Simulation summary

The (010) surface of SrCF in C2/m (8.1 Å film) was studied in GGA-PBEsol, where its E_vac − E_CBM equals 1.4 eV.